Calculated properties

Ag2 Hg1 Sc3 (P4/mmm) was studied in HSE12s, where its density of states within about 0.2 eV of the Fermi energy equals 0.520 states/eV per atom. Hf3 Pt1 (Pm-3n) (in the Ti3Pt lattice) was studied in hybrid DFT (HSE06), where its density of states within about 0.2 eV of the Fermi energy equals 0.582 states/eV per atom.